Simulation summary

Calculations on the gas-phase dissociative electron attachment e⁻ + HfCp(NH2)2 → HfCp(NH2) + NH2⁻ with PBE0-D3(BJ)//ωB97X-D3(BJ) (remark: not checked against measurements) yield a thermochemical threshold energy at 0 K of 3.85 eV.
With r²SCAN-D4//ωB97X-D3(BJ), we obtain for the gas-phase dissociative ionization e⁻ + ZnMe(hmds) → ZnMe + hmds⁺ (rearranged) + 2 e⁻ (hmds: bis(trimethylsilyl)amido) (remark: not checked against measurements) a thermochemical threshold energy at 0 K of 9.65 eV.
With PBE0-D3(BJ)//ωB97X-D3(BJ), we obtain for the H⁻ + CH2CCl⁺ ion-pair channel of gas-phase C2H3Cl under electron impact (parent molecule: chloroethylene) (remark: not checked against measurements) a thermochemical threshold energy at 0 K of 12.05 eV.
Calculations on the gas-phase dissociative electron attachment e⁻ + Ta(NEt)H3 → Ta(NEt)H2⁻ + H with PBE0-D3(BJ)//ωB97X-D3(BJ) (remark: not checked against measurements; a ground state's spin is unsure) yield a thermochemical threshold energy at 0 K of 2.50 eV.
With PBE0-D3(BJ)//ωB97X-D3(BJ), we obtain for the gas-phase dissociative ionization e⁻ + MoO2Cl(NMe2) → MoO2(NMe2)⁺ + Cl + 2 e⁻ (remark: not checked against measurements) a thermochemical threshold energy at 0 K of 12.31 eV.
With ωB97M-V//ωB97X-D3(BJ), we obtain for the gas-phase dissociative ionization e⁻ + BMe2(SMe) → BMe(SMe)⁺ + CH3 + 2 e⁻ (remark: not checked against measurements) a thermochemical threshold energy at 0 K of 10.62 eV.
With B2GP-PLYP-D3(BJ)//ωB97X-D3(BJ), we obtain for the Br⁻ + SnF2Br⁺ ion-pair channel of gas-phase SnF2Br2 under electron impact (remark: not checked against measurements) a thermochemical threshold energy at 0 K of 9.06 eV.
With B2GP-PLYP-D3(BJ)//ωB97X-D3(BJ), we obtain for the gas-phase dissociative electron attachment e⁻ + TaO2F → TaOF⁻ + O (remark: not checked against measurements) a thermochemical threshold energy at 0 K of 5.28 eV.
With PBE0-D3(BJ)//ωB97X-D3(BJ), we obtain for the electron-induced cleavage of a free Ti(NH2)4 molecule into neutral Ti(NH2)3, the NH2⁺ fragment ion and 2 outgoing electrons (remark: not checked against measurements) a thermochemical threshold energy at 0 K of 14.61 eV.
With B2GP-PLYP-D3(BJ)//ωB97X-D3(BJ), we obtain for the H⁻ + GaH(OH2)⁺ ion-pair channel of gas-phase GaH2(OH2) under electron impact (remark: not checked against measurements) a thermochemical threshold energy at 0 K of 8.51 eV.
With r²SCAN-D4//ωB97X-D3(BJ), we obtain for the gas-phase dissociative ionization e⁻ + HfCl3(OEt) → HfCl2(OEt)⁺ + Cl + 2 e⁻ (remark: not checked against measurements) a thermochemical threshold energy at 0 K of 12.33 eV.
With B2GP-PLYP-D3(BJ)//ωB97X-D3(BJ), we obtain for the gas-phase dissociative electron attachment e⁻ + InBr3(SMe2) → InBr3⁻ + Me2S (remark: not checked against measurements) a thermochemical threshold energy at 0 K of -1.25 eV.
With PBE0-D3(BJ)//ωB97X-D3(BJ), we obtain for the gas-phase dissociative electron attachment e⁻ + Sn(OtBu) → Sn⁻ + OtBu (remark: not checked against measurements) a thermochemical threshold energy at 0 K of 1.88 eV.
Calculations on the reaction CF3CH2OH(g) + e⁻ → OCH2CF3(g) + H⁻(g) (parent molecule: 2,2,2-trifluoroethanol) with CCSD(T)//ωB97X-D3(BJ) (remark: not checked against measurements) yield a thermochemical threshold energy at 0 K of 3.83 eV.
Calculations on the gas-phase dissociative ionization e⁻ + RhCp(NH3) → Rh(NH3)⁺ + Cp + 2 e⁻ with PBE0-D3(BJ)//ωB97X-D3(BJ) (remark: not checked against measurements) yield a thermochemical threshold energy at 0 K of 9.33 eV.
Calculations on dissociative electron attachment to gas-phase GeH2(C2H4) producing GeH2⁻ and C2H4 with ωB97M-V//ωB97X-D3(BJ) (remark: not checked against measurements) yield a thermochemical threshold energy at 0 K of -0.35 eV.